Computed values

WO2 (space group Pnma, orthorhombic) was studied in r²SCAN+U, where its net magnetization equals 0.67 Bohr magnetons per atom.

Within DFT-r2SCAN, V4CrRh (space group Cm, monoclinic) is found to have a net magnetization of 0.00 Bohr magnetons per atom.

NiIn3O6 (space group P-1, triclinic) was studied in r²SCAN+U, where its net magnetization equals 0.00 Bohr magnetons per atom.

BiAl3O6 (space group P2_1/c, monoclinic) was studied in r²SCAN+rVV10, where its net magnetization equals 0.00 Bohr magnetons per atom.